According to LAK with a full core hole on r2SCAN geometries, an O atom (neighbours Zn at 1.82 Å (which has 3 O), Zn at 1.86 Å (4 O), Zn at 1.97 Å (4 O); 3.28 Å from the defect) at an O vacancy (charge 0; the missing O was bonded to 2 Ga and 2 Zn; nearest metals Ga at 1.4 Å, Ga at 1.6 Å, Zn at 2.3 Å, Zn at 2.8 Å and Zn at 2.9 Å) in amorphous Ga-Zn oxide (Ga:Zn = 1:1) (1 eV broadening, energy scale calibrated to ZnO's measured peak) (remark: such values missed their lab check; a learned potential made the glass) has a photon energy at which the O K-edge absorption cross section first reaches 0.25 Mb of 531.15 eV, a centroid energy of the O K-edge absorption spectrum between 528 and 548 eV of 538.61 eV, an O K-edge XANES peak energy (peak 1 of 2) of 536.9 eV and a hν at the 2nd of 2 O K-edge absorption maxima of 545.1 eV.